gaseous tetrakis(ethylmethylamido)zirconium (Zr(NEtMe)4), C atom (bonded to 2 H, N and C; one of 4 alike), in the isolated-molecule limit by HSE06 ΔSCF on r²SCAN+rVV10 geometries (remark: its lab check passed, but lacked some of these elements) => C 1s core-electron binding energy (CEBE) relative to vacuum after calibration to a single measured line 290.82 eV, shift in C 1s core ionisation energy relative to carbon attached to 4 H in CH4 gas -0.02 eV
subsurface interstitial O under the Ir(111) surface, 1.7 O atoms/nm², most stable site 2.15 to 4.3 Å deep by rev-vdW-DF2 => O z-coordinate relative to the top atoms of the clean slab (positive towards vacuum) -3.64 Å, distance from the oxygen atom to its nearest iridium neighbor 1.95 Å, q_Bader(O) -0.85 e